formula  symmetry  case  method  calculated smallest direct gap [eV]
C5H5Cl3Ti  P21/m  P = 1.5 GPa  HSE06+D3  3.822